Q: What does PBEsol give for the band of the O-H stretch of OH bonded to Si (one mode per cell) at the reacting site after the step O-H* + MoO2Cl2 → O-MoO2Cl* + HCl on (2×1)-reconstructed Si(100) surface with each dimer capped by one OH and one H and all OH on the same side of the row (1.2 nm² surface cell) (remark: the product may have lower forms)?
A: The band position (harmonic approximation) is 3667 cm^-1.

Task: estimate the rev-vdW-DF2 result for the band of the O-H stretch of OH bonded to Hf (the 2nd highest in wavenumber of 3 such; one mode per cell) at the reacting site before the step Hf-O-H* + ZrCl4 → Hf-O-ZrCl3* + HCl (earlier: HfCl4 binds at O-H and loses Cl as HCl, then H2O replaces the grafted group's Cl with OH, releasing HCl (three times)) on α-cristobalite SiO₂(101) with a single-silanol density of 4.9 nm⁻² (1.6 nm² surface cell) (remark: such values missed their lab check in r2SCAN+rVV10).
Answer: band position (harmonic approximation) 3728 cm^-1

Task: estimate the r2SCAN+rVV10 result for the band of the N-H stretch of weakly hydrogen-bonded NH bonded to two Si (one mode per cell) on amorphous Si3N4 with 4.3 F and 4.3 NH per nm² (1.2 nm² cell) (remark: such values missed their lab check in r2SCAN+rVV10; one small patch, and a learned potential made the glass).
Answer: band position (harmonic approximation) 3542 cm^-1 and harmonic frequency ω of the deuterated analog (D for H) 2592 cm^-1

Task: estimate the rev-vdW-DF2 result for the band of the antisymmetric deformation of CH3 bonded to Si (6 modes per cell) at the reacting site after the step O-H* + SiMe3(NMe2) → O-SiMe3* + HNMe2 on hydroxylated α-Al₂O₃(0001) slab bearing 15.3 bridging OH per square nanometer of surface (1.4 nm² surface cell) (remark: such values missed their lab check in r2SCAN+rVV10; the product may have lower forms).
Answer: intensity-weighted average harmonic wavenumber 1433 cm^-1